DFT results

formula	symmetry	case	method	remark	result
alpha-quartz O2Si	P3_221, trigonal	H–Al complex (H_i–Al_Si), charge +1, spin 1/2, about C1 symmetry, nucleus: O with 1 Si at 1.67 Å and 1 Al at 1.76 Å, with the most spin	r²SCAN on HSE06 geometries	HSE06, which gave the structure, may spread the hole too far; in a test radical the isotropic part was over 25% off the all-electron value	isotropic ¹⁷O HFCC -50.3 MHz; A_dip(¹⁷O) (A∥ = A_iso + 2A_dip) -68.4 MHz
ferroelectric orthorhombic HfO2	-	O self-interstitial, charge -1, spin 1/2, about C1 symmetry, nucleus: O with 3 Hf at 2.05 to 2.14 Å, 2.48 Å from the atom with the most spin	PBEsol on HSE06 geometries	this charge is never the stable one; the electron may be partly the host's own	isotropic ¹⁷O HFCC -4.68 MHz; A_dip(¹⁷O) (A∥ = A_iso + 2A_dip) -6.92 MHz; ¹⁷O nuclear quadrupole coupling e²Qq/h 1.54 MHz; net spin within the atom's Voronoi cell 0.042 electrons